First-principles data

r2SCAN meta-GGA gives KSnAlF6 (P1) (remark: doubtful) a harmonic average of the effective mass of holes over crystal directions of 2.209 m_0.
r2SCAN meta-GGA predicts that Bi1 Cu2 O4 Y1 (P-6m2, hexagonal) (superlattice with a 2 + 2 repeat) has a harmonic average of the effective mass of holes over crystal directions of 2.602 m_0 and a median optical transition energy of 5.541 eV.